Calculations on MnHgSe2 (space group Cm) (+1% uniaxial strain along [001]) with DFT (PBE) yield a V/N of 27.7 Å³/atom.

Calculations on Al2SeS (space group Pmn21) with PET-OMat-S (machine-learned potential) yield a V/N of 25.3 Å³/atom.